Relaxed structures from a DFT study of interstitial H near the interface of Si3N4 on GaN(1-100)

They can include metastable forms and reference structures, such as a clean host or a free molecule. Learned potentials proposed many of the starting structures, and made any amorphous part.

A periodic cell (Ga80H19N150Si50, charge -1), relaxed in r2SCAN:
299
Lattice="12.7344 0 0 0 10.3688 0 -0.7444 -0.0573 24.4299" pbc="T T T"
H 7.707 9.913 0.001
Ga 4.668 2.44 0.461
Ga 10.948 2.464 0.548
Ga 7.78 2.599 0.461
N 4.535 4.471 0.537
N 1.27 4.487 0.629
N 1.415 9.601 0.612
Ga 1.457 2.504 0.657
N 7.684 4.607 0.707
N 10.822 9.701 0.685
N 10.843 4.468 0.765
N 4.742 9.698 0.849
Ga 1.272 7.683 0.949
Ga 10.803 7.738 0.928
Ga 4.572 7.757 0.919
Ga 7.704 7.709 0.972
N 7.763 9.651 0.986
N 9.334 1.955 1.549
Ga 12.526 10.32 1.524
N 3.089 1.906 1.601
N 12.534 1.896 1.563
N 6.247 1.992 1.584
Ga 3.029 10.323 1.64
Ga 9.347 0.018 1.741
Ga 6.075 5.117 1.688
Ga 9.287 5.129 1.746
Ga 2.825 5.171 1.667
N 2.958 7.144 1.744
Ga 6.215 0.058 1.799
Ga 12.54 5.177 1.773
N 6.103 7.056 1.842
N 12.36 7.16 1.841
N 9.265 7.069 1.883
H 1.328 5.788 2.604
Ga 12.497 2.51 3.447
N 12.515 9.723 3.434
Ga 3.034 2.528 3.452
Ga 6.177 2.57 3.461
Ga 9.332 2.555 3.454
N 3.046 4.444 3.49
N 6.136 4.506 3.518
N 2.976 9.701 3.483
N 12.397 4.418 3.566
N 9.282 4.491 3.558
Ga 2.927 7.737 3.577
Ga 6.12 7.741 3.622
Ga 12.475 7.763 3.628
N 6.164 9.704 3.59
N 9.346 9.705 3.555
Ga 9.306 7.742 3.65
Ga 1.357 5.177 4.271
N 1.394 1.917 4.371
N 4.604 1.908 4.427
N 7.754 1.926 4.421
N 10.909 1.9 4.413
Ga 4.549 5.14 4.448
Ga 1.371 10.341 4.39
Ga 4.553 10.338 4.449
Ga 10.949 10.334 4.432
Ga 10.88 5.126 4.48
Ga 7.708 5.153 4.466
N 4.519 7.1 4.506
N 7.705 7.103 4.538
N 10.892 7.089 4.545
N 1.346 7.152 4.531
Ga 7.757 10.348 4.473
Ga 1.381 2.586 6.214
N 1.374 4.533 6.218
N 1.37 9.718 6.25
Ga 4.57 2.572 6.263
Ga 7.744 2.566 6.272
Ga 10.925 2.555 6.261
N 4.557 4.521 6.295
N 7.716 4.513 6.303
N 10.893 4.502 6.322
Ga 4.532 7.749 6.323
Ga 7.715 7.748 6.346
Ga 10.902 7.734 6.35
Ga 1.357 7.759 6.328
N 4.539 9.705 6.283
N 7.747 9.702 6.293
N 10.945 9.693 6.278
Ga 2.944 -0.008 7.18
Ga 6.143 -0.013 7.168
N -0.201 1.928 7.187
N 2.966 1.945 7.185
N 6.153 1.94 7.22
N 9.337 1.921 7.206
Ga -0.208 5.137 7.174
Ga 9.303 5.143 7.236
Ga 2.945 5.157 7.183
Ga 6.133 5.162 7.232
N 2.947 7.112 7.237
N 12.501 7.094 7.235
Ga -0.2 10.345 7.191
Ga 9.348 10.338 7.177
N 6.122 7.115 7.255
N 9.298 7.095 7.257
Ga -0.195 2.544 9.041
Ga 2.976 2.593 9.025
N -0.213 4.493 9.03
N 2.977 4.54 9.049
Ga -0.25 7.729 9.047
Ga 2.949 7.761 9.048
N -0.188 9.687 9.032
N 2.956 9.718 9.017
N 6.147 9.729 8.984
N 9.339 9.684 8.993
Ga 6.159 2.597 9.068
Ga 9.339 2.556 9.053
N 6.142 4.539 9.074
N 9.284 4.503 9.079
Ga 9.279 7.73 9.081
Ga 6.127 7.774 9.078
Ga 4.561 0.04 9.871
Ga 7.751 -0.013 9.877
Ga 10.91 5.098 9.944
N 10.884 7.051 9.945
Ga 10.931 10.295 9.911
N 1.414 1.915 9.991
N 7.755 1.949 10.006
N 10.945 1.881 9.971
N 4.547 1.998 10.01
Ga 1.373 5.138 9.955
Ga 4.566 5.18 10.011
Ga 7.704 5.16 10.049
N 1.347 7.099 9.95
N 4.53 7.132 9.989
N 7.688 7.111 10.046
Ga 1.392 10.33 9.992
N 7.754 9.691 11.646
N 4.611 9.786 11.646
Ga 1.292 7.741 11.749
N 10.943 9.591 11.695
Ga 1.455 2.531 11.83
Ga 10.972 2.463 11.823
N 10.898 4.405 11.753
N 1.403 4.476 11.784
Ga 10.827 7.649 11.762
Ga 4.485 7.828 11.782
Ga 7.795 2.603 11.863
Ga 4.561 2.68 11.868
N 4.604 4.627 11.884
N 7.655 4.555 11.913
Ga 7.646 7.767 11.897
N 1.428 9.698 11.858
Ga 6.221 0.058 12.546
N -0.307 6.967 12.633
Ga 9.356 10.152 12.624
N -0.099 1.856 12.749
N 6.168 1.979 12.653
Ga -0.238 4.967 12.705
N 2.851 7.11 12.707
Ga 3.133 -0.027 12.766
N 9.38 1.741 12.792
Ga 9.331 4.967 12.788
Ga 2.938 5.175 12.764
N 9.267 6.95 12.772
Ga -0.233 10.252 12.752
N 5.997 7.379 12.939
N 3.031 1.936 12.976
Ga 6.117 5.307 13.043
H 6.156 2.157 13.659
N 3.837 9.18 14.149
H 11.967 9.901 14.142
Si 2.667 7.993 14.229
N 8.962 9.211 14.216
N -0.316 4.046 14.345
Si -0.3 7.425 14.299
N 9.295 3.891 14.372
N 3.161 4.356 14.417
Si 9.277 7.553 14.447
Si 5.449 8.566 14.36
N 6.365 9.984 14.375
Si 9.578 2.2 14.511
Si -0.107 2.386 14.456
Si 2.91 2.668 14.645
N 1.053 8.457 14.615
N 6.019 5.006 14.992
N 10.881 7.524 14.967
N 11.165 1.785 15.128
Si 7.871 10.054 15.19
N 1.4 2.148 15.391
N 0.289 6.287 15.412
Si 4.474 4.429 15.523
N 8.423 6.334 15.497
H 11.169 0.87 15.562
N 8.577 1.242 15.63
N 2.875 7.152 15.687
N 4.275 2.656 15.798
Si -0.362 4.827 15.845
N 5.57 7.583 15.754
Si 9.177 4.693 15.856
Si 6.761 6.319 16.038
H 10.937 7.307 15.956
Si 1.272 7.444 16.091
H 7.324 3.525 16.453
N 10.775 4.86 16.51
N 7.68 9.057 16.551
Si 4.19 7.12 16.692
H 6.703 8.823 16.697
N 2.226 0.109 16.89
N 8.248 3.572 16.883
N 4.26 5.375 16.985
Si 1.616 1.756 17.137
H 1.588 4.86 17.101
N 0.645 4.502 17.223
Si 8.648 1.896 17.302
Si 4.426 2.241 17.464
N 0.789 8.019 17.564
H 9.901 9.773 17.571
Si 1.036 9.72 17.846
N 6.607 6.262 17.896
N 12.042 9.951 17.932
N 4.785 0.599 18.019
Si 8.529 9.474 17.952
N 2.851 2.519 18.13
Si 10.857 5.352 18.12
N 3.842 8.102 18.078
Si 3.428 9.844 18.098
N 5.624 3.292 18.23
N 7.739 0.676 18.309
N 0.233 2.005 18.265
N 10.102 2.125 18.276
Si 5.368 5.093 18.251
N 10.894 7.047 18.291
Si 12.076 8.216 18.465
Si 11.499 1.049 18.708
Si 0.371 3.708 18.72
H 2.327 6.208 18.85
Si 6.207 0.281 19.03
N 9.33 5.14 18.973
N 8.457 8.084 18.963
N 11.578 4.237 19.232
N 2.083 9.846 19.232
Si 6.856 7.513 19.281
Si 9.967 3.529 19.415
Si 9.535 6.848 19.392
Si 3.414 7.003 19.414
N 6.038 9.01 19.409
N 4.753 5.852 19.706
Si 5.802 2.779 19.904
Si 2.763 2.89 19.854
N 1.581 4.18 19.89
H 7.519 4.358 19.891
N -0.152 8.36 20.072
H 5.338 8.939 20.144
N 11.027 0.437 20.351
N 6.013 1.181 20.505
N 4.318 3.272 20.494
Si 1.478 8.929 20.518
N 6.969 3.841 20.581
N 2.817 7.834 20.813
N 9.454 2.837 20.931
N 2.126 1.807 20.991
H 12.067 3.378 20.983
N 9.977 6.896 21.007
N 6.876 7.221 21.003
Si 4.767 4.803 21.121
H 10.671 6.174 21.227
Si 11.862 9.494 21.167
H 6.998 6.262 21.292
H 2.808 1.176 21.393
Si 1.738 4.989 21.449
Si 10.617 1.702 21.547
N -0.63 2.507 21.495
N 0.683 9.777 21.802
Si 8.028 3.24 21.884
N 3.337 5.206 21.882
Si 0.953 2.307 22.132
Si 5.882 1.017 22.301
N 1.146 6.39 22.353
Si 9.773 7.828 22.391
Si 6.928 8.268 22.446
H 11.52 3.896 22.468
Si 2.612 7.449 22.509
N 10.971 9.058 22.537
N 1.188 3.911 22.608
N 8.504 9.037 22.634
N 5.571 4.847 22.687
N 5.732 9.591 22.663
N 11.426 4.848 22.83
N 7.117 2.105 22.905
N 8.44 4.609 22.861
N 2.681 9.185 23.103
N 10.139 1.328 23.186
N 4.422 1.266 23.297
Si 0.313 5.164 23.417
Si 4.056 5.283 23.446
Si 9.824 10.031 23.384
Si 1.203 10.073 23.383
N 1.015 1.382 23.547
Si 6.982 5.332 23.532
Si 4.176 9.932 23.53
Si 9.949 5.156 23.6
N 9.878 6.822 23.732
N 3.753 6.927 23.668
N 6.885 7.032 23.651
H 0.048 6.74 24.146

A periodic cell (Ga80H19N150Si50, charge +1), relaxed in r2SCAN:
299
Lattice="12.7344 0 0 0 10.3688 0 -0.7444 -0.0573 24.4299" pbc="T T T"
Ga 4.691 2.417 0.439
Ga 7.779 2.589 0.44
Ga 10.921 2.435 0.495
N 4.555 4.459 0.534
Ga 1.488 2.525 0.636
N 1.446 9.573 0.591
N 1.286 4.559 0.711
N 7.69 4.601 0.704
N 10.819 9.671 0.669
N 10.827 4.453 0.761
Ga 1.291 7.66 0.9
Ga 4.556 7.744 0.926
Ga 10.818 7.713 0.924
N 4.735 9.684 0.852
Ga 7.706 7.712 0.955
N 7.766 9.651 0.973
Ga 12.539 10.258 1.383
N 12.545 1.854 1.477
N 9.341 1.953 1.541
N 3.094 1.927 1.599
N 6.254 1.988 1.579
Ga 2.957 5.124 1.579
Ga 3.039 10.336 1.626
Ga 9.346 0.017 1.725
Ga 6.101 5.125 1.687
Ga 9.268 5.136 1.742
Ga 12.434 5.157 1.669
Ga 6.218 0.053 1.791
N 2.917 7.072 1.756
N 6.102 7.061 1.841
N 9.275 7.073 1.88
N 12.412 7.125 1.857
Ga 12.537 1.858 3.369
Ga 3.03 2.566 3.438
Ga 9.338 2.571 3.434
N 12.527 9.82 3.409
Ga 6.183 2.574 3.451
N 2.962 4.52 3.453
N 6.125 4.51 3.511
N 3.003 9.692 3.462
N 9.33 9.72 3.541
N 9.306 4.512 3.559
N 12.474 4.734 3.57
Ga 2.961 7.737 3.562
Ga 6.126 7.753 3.621
Ga 9.278 7.768 3.64
Ga 12.475 7.797 3.622
N 6.168 9.716 3.585
H 12.412 3.753 3.806
Ga 4.567 -0.011 4.447
N 1.422 1.895 4.372
N 4.591 1.938 4.41
N 7.768 1.946 4.409
N 10.929 1.907 4.389
Ga 1.427 5.221 4.446
Ga 4.543 5.155 4.44
Ga 1.451 10.281 4.427
Ga 7.748 0 4.477
Ga 7.701 5.158 4.471
Ga 10.831 5.253 4.511
N 4.526 7.106 4.501
N 7.704 7.107 4.535
N 1.359 7.165 4.49
N 10.884 7.184 4.545
Ga 10.893 10.293 4.471
Ga 1.384 2.571 6.241
Ga 4.576 2.577 6.266
Ga 7.748 2.577 6.274
Ga 10.938 2.571 6.264
N 1.382 4.524 6.254
N 4.552 4.526 6.276
N 7.72 4.522 6.296
N 10.905 4.523 6.295
Ga 1.366 7.752 6.335
Ga 4.541 7.758 6.327
N 1.379 9.704 6.258
N 4.543 9.715 6.27
N 7.753 9.712 6.285
N 10.947 9.709 6.295
Ga 7.716 7.757 6.351
Ga 10.898 7.759 6.381
Ga 2.962 -0.01 7.198
Ga 6.148 -0.008 7.174
Ga 9.34 -0.015 7.196
N -0.197 1.934 7.182
N 2.97 1.944 7.18
N 6.158 1.945 7.208
N 9.35 1.937 7.189
Ga -0.217 5.146 7.206
Ga 9.3 5.148 7.246
Ga 2.973 5.158 7.222
Ga 6.136 5.167 7.234
N 2.952 7.11 7.229
N 6.124 7.12 7.249
N 12.507 7.098 7.224
Ga -0.193 10.35 7.208
N 9.3 7.1 7.255
Ga 2.982 2.588 9.04
N -0.21 4.491 9.031
N -0.182 9.687 9.029
N 2.961 9.715 9.017
N 6.151 9.728 8.978
N 9.342 9.685 8.992
Ga -0.191 2.542 9.059
Ga 6.164 2.597 9.072
Ga 9.346 2.558 9.058
N 2.984 4.535 9.056
N 6.145 4.539 9.064
N 9.292 4.503 9.071
Ga -0.244 7.73 9.057
Ga 9.28 7.731 9.092
Ga 2.954 7.76 9.058
Ga 6.131 7.774 9.085
Ga 4.569 0.037 9.88
Ga 7.752 -0.013 9.884
N 1.351 7.095 9.946
N 10.889 7.051 9.939
Ga 10.934 10.293 9.919
N 1.418 1.911 9.988
N 7.761 1.948 9.997
N 10.949 1.878 9.966
N 4.555 1.995 10.007
Ga 1.378 5.136 9.97
Ga 10.911 5.098 9.957
Ga 4.577 5.178 10.024
N 4.534 7.129 9.985
N 7.691 7.109 10.042
Ga 1.398 10.326 10.003
Ga 7.707 5.159 10.054
N 7.757 9.686 11.645
N 4.616 9.781 11.646
N 10.948 9.585 11.692
Ga 1.46 2.525 11.839
Ga 10.976 2.457 11.831
N 10.902 4.399 11.753
N 1.406 4.469 11.785
Ga 10.831 7.644 11.767
Ga 1.295 7.736 11.756
Ga 4.489 7.823 11.788
Ga 7.801 2.599 11.866
Ga 4.566 2.675 11.877
N 7.66 4.549 11.908
N 4.609 4.621 11.884
Ga 7.65 7.763 11.905
N 1.432 9.692 11.857
Ga 6.225 0.052 12.552
N -0.303 6.96 12.63
Ga 9.36 10.146 12.626
N -0.095 1.848 12.748
N 6.174 1.973 12.651
Ga -0.235 4.961 12.712
N 2.856 7.104 12.702
N 9.384 1.735 12.788
Ga 9.334 4.961 12.792
Ga 2.942 5.17 12.768
N 9.271 6.943 12.768
Ga -0.228 10.244 12.757
Ga 3.139 10.336 12.771
N 6.002 7.371 12.937
N 3.034 1.929 12.975
Ga 6.123 5.302 13.047
H 6.165 2.152 13.658
N 3.842 9.171 14.147
H 11.963 9.888 14.142
Si 2.671 7.985 14.229
N 8.964 9.202 14.211
N -0.312 4.038 14.347
Si -0.296 7.419 14.299
N 9.299 3.883 14.37
N 3.167 4.347 14.415
Si 9.281 7.545 14.448
Si 5.455 8.56 14.363
N 6.369 9.977 14.377
Si 9.582 2.192 14.511
Si -0.105 2.377 14.459
Si 2.913 2.661 14.647
N 1.058 8.45 14.611
N 6.024 4.997 14.991
N 10.885 7.515 14.965
N 11.168 1.775 15.126
Si 7.875 10.045 15.189
N 1.403 2.142 15.392
N 0.293 6.28 15.411
Si 4.479 4.42 15.521
N 8.429 6.325 15.495
H 11.17 0.856 15.554
N 8.579 1.233 15.627
N 2.879 7.142 15.684
N 4.277 2.648 15.8
Si -0.357 4.82 15.847
N 5.577 7.574 15.754
Si 9.182 4.684 15.855
Si 6.768 6.31 16.033
H 10.941 7.289 15.952
Si 1.277 7.435 16.089
H 7.328 3.516 16.44
N 10.781 4.846 16.512
N 7.688 9.046 16.549
Si 4.196 7.11 16.686
H 6.711 8.812 16.695
N 2.232 0.104 16.888
N 8.248 3.564 16.88
N 4.266 5.366 16.983
Si 1.619 1.75 17.134
H 1.592 4.864 17.11
N 0.649 4.506 17.233
Si 8.646 1.887 17.295
Si 4.428 2.232 17.463
N 0.794 8.012 17.563
H 9.908 9.765 17.575
Si 1.04 9.713 17.839
N 6.615 6.253 17.896
Si 8.535 9.465 17.948
N 12.045 9.944 17.931
N 4.786 0.591 18.024
N 2.852 2.514 18.135
Si 10.865 5.339 18.119
N 3.845 8.091 18.076
Si 3.432 9.834 18.093
N 5.623 3.282 18.234
Si 5.375 5.083 18.245
N 7.742 0.666 18.309
N 0.236 2 18.263
N 10.101 2.116 18.272
N 10.9 7.034 18.293
Si 12.078 8.208 18.456
Si 11.501 1.046 18.692
Si 0.371 3.701 18.719
H 2.325 6.187 18.844
Si 6.212 0.268 19.024
N 9.332 5.128 18.97
N 8.461 8.077 18.966
N 11.579 4.221 19.243
N 2.087 9.838 19.229
Si 6.86 7.502 19.269
Si 9.963 3.518 19.403
Si 9.535 6.836 19.381
Si 3.414 6.986 19.398
N 6.044 8.999 19.41
N 4.753 5.838 19.701
Si 5.797 2.767 19.902
Si 2.764 2.877 19.853
N 1.569 4.16 19.919
H 7.511 4.349 19.887
N -0.154 8.351 20.069
H 5.311 8.92 20.111
N 11.044 0.448 20.353
N 6.019 1.171 20.507
N 4.315 3.258 20.507
Si 1.479 8.91 20.501
N 6.961 3.838 20.584
N 2.815 7.814 20.803
N 9.454 2.827 20.928
H 12.077 3.335 20.944
N 2.109 1.8 20.989
N 9.98 6.872 21.003
N 6.878 7.202 20.995
Si 4.775 4.794 21.108
H 10.7 6.171 21.198
Si 11.87 9.495 21.154
H 2.743 1.091 21.33
H 7.032 6.245 21.277
Si 10.62 1.699 21.541
Si 1.747 4.966 21.464
N -0.636 2.524 21.553
N 0.695 9.767 21.792
Si 8.027 3.227 21.869
N 3.346 5.215 21.879
Si 0.96 2.305 22.142
Si 5.89 1.004 22.287
N 1.151 6.376 22.361
Si 9.787 7.812 22.377
Si 6.93 8.25 22.425
H 11.562 3.873 22.472
Si 2.625 7.429 22.49
N 10.978 9.05 22.528
N 8.509 9.015 22.623
N 1.221 3.9 22.671
N 5.575 4.832 22.69
N 5.742 9.577 22.663
N 7.122 2.095 22.904
N 8.445 4.591 22.862
N 11.448 4.817 22.871
N 2.699 9.169 23.092
N 10.133 1.31 23.186
N 4.434 1.248 23.303
Si 0.326 5.178 23.422
Si 4.07 5.28 23.432
Si 9.812 10.009 23.355
Si 1.23 10.06 23.356
Si 6.987 5.325 23.522
Si 4.189 9.914 23.521
N 1.024 1.367 23.554
Si 9.948 5.145 23.573
N 6.893 7.023 23.644
N 9.896 6.808 23.729
N 3.74 6.913 23.684
H -0.003 6.779 24.098
H 6.956 9.849 24.416

A periodic cell (Ga80H19N150Si50, net moment 1 μB), relaxed in r2SCAN:
299
Lattice="12.7344 0 0 0 10.3688 0 -0.7444 -0.0573 24.4299" pbc="T T T"
H 7.702 9.913 -0.002
Ga 4.68 2.419 0.431
Ga 7.777 2.598 0.445
N 4.628 4.43 0.37
Ga 10.938 2.452 0.525
N 1.227 4.601 0.594
N 1.405 9.651 0.61
Ga 1.467 2.549 0.67
N 10.83 4.466 0.737
N 7.674 4.612 0.686
N 10.836 9.695 0.695
N 4.732 9.715 0.85
Ga 1.233 7.733 0.876
Ga 10.819 7.729 0.933
Ga 4.552 7.781 0.913
Ga 7.7 7.712 0.966
N 7.76 9.652 0.983
Ga 2.982 5.233 1.199
N 9.332 1.953 1.538
Ga 12.527 10.352 1.526
N 12.54 1.937 1.561
N 3.087 1.955 1.64
N 6.244 1.994 1.578
Ga 9.346 0.014 1.737
Ga 6.063 5.118 1.674
Ga 9.267 5.133 1.729
Ga 12.449 5.158 1.693
N 2.884 7.156 1.694
Ga 3.018 10.344 1.651
Ga 6.215 0.059 1.802
N 6.082 7.058 1.828
N 12.403 7.109 1.844
N 9.269 7.072 1.878
H 3.017 4.698 2.932
Ga 12.514 2.535 3.447
Ga 9.328 2.55 3.444
N 12.51 9.709 3.422
Ga 3.009 2.47 3.531
Ga 6.165 2.559 3.461
N 6.101 4.501 3.515
N 9.293 4.49 3.541
N 12.488 4.491 3.519
N 2.966 9.677 3.483
Ga 2.921 7.699 3.55
Ga 6.115 7.733 3.616
Ga 9.298 7.746 3.649
Ga 12.464 7.753 3.619
N 6.162 9.694 3.586
N 9.345 9.71 3.554
N 2.943 4.369 3.934
N 1.361 1.885 4.406
N 4.609 1.884 4.447
N 7.752 1.926 4.413
N 10.923 1.923 4.396
Ga 1.356 10.312 4.398
Ga 10.951 10.342 4.428
Ga 1.289 5.138 4.537
Ga 7.707 5.143 4.462
Ga 10.892 5.135 4.464
N 1.335 7.088 4.493
N 4.511 7.092 4.502
N 7.699 7.092 4.529
N 10.889 7.089 4.535
Ga 4.551 10.311 4.457
Ga 7.752 10.346 4.474
Ga 4.587 5.147 4.561
N 1.362 9.684 6.247
Ga 1.366 2.545 6.265
Ga 10.922 2.546 6.266
Ga 4.574 2.554 6.291
Ga 7.74 2.557 6.275
N 7.715 4.505 6.296
N 10.897 4.496 6.302
Ga 1.351 7.731 6.321
Ga 4.529 7.74 6.333
Ga 7.71 7.74 6.344
Ga 10.894 7.732 6.348
N 4.536 9.689 6.288
N 7.744 9.694 6.287
N 10.94 9.69 6.266
N 1.33 4.495 6.358
N 4.579 4.503 6.374
N -0.219 1.904 7.206
N 2.964 1.922 7.199
N 6.159 1.925 7.229
N 9.335 1.915 7.202
Ga 2.953 5.137 7.243
Ga 9.301 5.134 7.232
Ga 12.479 5.129 7.249
N 2.939 7.091 7.233
N 9.295 7.087 7.25
N 12.491 7.085 7.231
Ga -0.209 10.322 7.199
Ga 2.939 10.336 7.187
Ga 6.144 10.343 7.176
Ga 9.344 10.331 7.178
Ga 6.156 5.154 7.274
N 6.122 7.107 7.255
Ga 2.973 2.576 9.047
N -0.194 9.675 9.035
N 2.949 9.703 9.019
N 6.145 9.718 8.986
N 9.335 9.674 8.988
Ga -0.207 2.527 9.064
Ga 9.335 2.546 9.057
Ga 6.16 2.584 9.082
N -0.235 4.476 9.072
N 2.974 4.522 9.085
N 6.15 4.526 9.1
N 9.283 4.494 9.072
Ga -0.256 7.722 9.053
Ga 2.942 7.748 9.054
Ga 9.274 7.721 9.081
Ga 6.125 7.766 9.085
Ga 4.558 0.028 9.874
Ga 7.75 -0.022 9.88
N 10.877 7.043 9.945
N 1.339 7.086 9.95
Ga 10.923 10.284 9.917
N 1.407 1.902 9.998
N 7.756 1.939 10.011
N 10.933 1.868 9.98
N 4.547 1.985 10.015
Ga 1.363 5.127 9.978
Ga 10.891 5.091 9.97
Ga 4.57 5.17 10.031
N 4.525 7.121 9.985
N 7.687 7.102 10.046
Ga 1.386 10.318 9.999
Ga 7.709 5.152 10.065
N 7.752 9.683 11.646
N 4.607 9.777 11.646
N 10.938 9.583 11.697
Ga 1.448 2.522 11.839
Ga 10.963 2.454 11.834
N 10.886 4.396 11.768
N 1.395 4.466 11.797
Ga 10.821 7.644 11.765
Ga 1.285 7.734 11.752
Ga 4.48 7.821 11.783
Ga 7.794 2.596 11.871
Ga 4.558 2.672 11.876
N 7.656 4.547 11.921
N 4.601 4.618 11.894
Ga 7.644 7.761 11.901
N 1.422 9.69 11.86
Ga 6.218 0.051 12.545
N -0.312 6.961 12.633
Ga 9.352 10.146 12.628
N 6.165 1.971 12.655
Ga -0.247 4.961 12.713
N 2.846 7.105 12.703
N 9.375 1.734 12.799
N -0.106 1.847 12.754
Ga 9.325 4.962 12.804
Ga 2.932 5.171 12.767
N 9.264 6.945 12.772
Ga -0.238 10.244 12.757
Ga 3.129 10.336 12.767
N 5.994 7.373 12.935
N 3.026 1.929 12.975
Ga 6.116 5.301 13.045
H 6.153 2.146 13.662
N 3.833 9.174 14.147
H 11.953 9.893 14.143
Si 2.662 7.989 14.226
N 8.956 9.206 14.217
N -0.325 4.04 14.35
Si -0.304 7.424 14.298
N 9.293 3.883 14.382
N 3.153 4.353 14.417
Si 9.275 7.55 14.447
Si 5.446 8.563 14.356
N 6.36 9.98 14.373
Si 9.574 2.193 14.518
Si -0.114 2.38 14.46
Si 2.905 2.664 14.641
N 1.049 8.456 14.612
N 6.019 5.001 14.988
N 10.879 7.523 14.967
N 11.161 1.777 15.134
Si 7.864 10.05 15.19
N 1.396 2.147 15.387
N 0.284 6.286 15.411
Si 4.472 4.425 15.513
N 8.425 6.33 15.491
H 11.165 0.856 15.558
N 8.57 1.237 15.632
N 2.869 7.145 15.68
N 5.568 7.578 15.746
N 4.275 2.651 15.785
Si -0.366 4.826 15.844
Si 9.178 4.689 15.862
Si 6.764 6.318 16.024
H 10.936 7.304 15.955
Si 1.269 7.441 16.089
H 7.324 3.526 16.464
N 10.776 4.859 16.517
N 7.672 9.053 16.55
Si 4.187 7.117 16.679
H 6.695 8.82 16.698
N 2.225 0.106 16.873
N 8.25 3.57 16.892
N 4.255 5.373 16.975
Si 1.616 1.753 17.126
H 1.59 4.86 17.092
N 0.647 4.504 17.218
Si 8.646 1.891 17.301
Si 4.429 2.238 17.447
N 0.795 8.017 17.567
H 9.901 9.768 17.563
Si 1.036 9.721 17.834
N 6.623 6.257 17.874
Si 8.529 9.469 17.945
N 12.042 9.948 17.931
N 4.788 0.597 18.005
N 2.853 2.514 18.119
Si 10.864 5.35 18.126
N 3.837 8.106 18.062
Si 3.428 9.849 18.08
N 5.628 3.29 18.207
Si 5.381 5.094 18.221
N 7.741 0.672 18.309
N 0.235 2.002 18.259
N 10.101 2.121 18.274
N 10.906 7.043 18.305
Si 12.085 8.216 18.471
Si 11.499 1.048 18.698
Si 0.373 3.704 18.706
H 2.329 6.21 18.881
Si 6.206 0.272 19.016
N 9.337 5.138 18.98
N 8.458 8.079 18.957
N 11.584 4.226 19.236
N 2.086 9.866 19.219
Si 6.855 7.506 19.267
Si 9.97 3.524 19.409
Si 9.536 6.848 19.391
Si 3.424 7.023 19.403
N 6.035 9.003 19.395
N 4.782 5.881 19.669
Si 2.77 2.891 19.836
Si 5.811 2.773 19.877
N 1.581 4.174 19.88
H 7.542 4.338 19.851
N -0.138 8.375 20.079
H 5.331 8.932 20.127
N 11.036 0.45 20.352
N 6.005 1.175 20.494
N 4.328 3.283 20.466
N 6.989 3.827 20.543
Si 1.489 8.96 20.511
N 2.838 7.872 20.806
N 9.466 2.835 20.933
H 12.088 3.327 20.932
N 2.139 1.828 20.997
N 9.981 6.904 21.006
N 6.891 7.23 20.997
Si 4.788 4.82 21.051
H 10.68 6.185 21.221
Si 11.872 9.509 21.167
H 6.972 6.269 21.29
H 2.815 1.186 21.39
Si 1.755 4.999 21.418
N -0.623 2.515 21.539
Si 10.625 1.703 21.551
N 3.358 5.242 21.815
N 0.693 9.812 21.802
Si 8.029 3.239 21.861
Si 0.973 2.333 22.139
Si 5.883 1.016 22.282
N 1.147 6.409 22.31
H 11.514 3.914 22.403
Si 9.782 7.836 22.385
Si 6.936 8.274 22.434
Si 2.606 7.47 22.487
N 10.983 9.063 22.538
N 1.202 3.946 22.609
N 5.617 4.897 22.596
N 8.512 9.042 22.639
N 5.735 9.591 22.66
N 8.441 4.609 22.844
N 11.403 4.867 22.774
N 7.112 2.113 22.891
N 2.676 9.188 23.115
N 10.146 1.325 23.195
N 4.422 1.261 23.282
Si 0.275 5.21 23.339
Si 4.118 5.309 23.342
Si 9.833 10.027 23.388
Si 1.212 10.107 23.383
Si 6.994 5.345 23.505
Si 4.179 9.933 23.522
N 1.062 1.423 23.566
Si 9.938 5.165 23.564
N 6.884 7.041 23.646
N 9.883 6.827 23.732
N 3.717 6.913 23.671
H -0.004 6.873 24.037
